Calculated properties

We ran hybrid DFT (HSE06) on Ni3O4 (Cmmm) and found that its volume is 9.9 Å³ per atom.
We ran r²SCAN+rVV10 on tetragonal Zn2SnSiAs4 (I-42m, #121) and found that its volume is 23.0 Å³ per atom.
We ran r²SCAN+rVV10 on cubic BiCoS (P213, #198) and found that its volume is 17.4 Å³ per atom.
When hexagonal NaGaSi (P63/mmc, #194) is calculated with DFT (PBEsol), the volume is 22.3 Å³ per atom.